* 4H-SiC (P63mc), interstitial Ni, with the pure elements as reservoirs: HSE06 hybrid DFT (remark: a lower state may be missing; a hybrid suits this metal reservoir poorly; not checked against measurements) defect formation energy E^f for a mid-gap Fermi level 3.55 eV, lowest-formation-energy charge state at midgap 0.00 e, E_form at the VBM (q = +2) 2.45 eV, E_form at the VBM (q = +1) 2.87 eV, E_form at the VBM (q = 0) 3.55 eV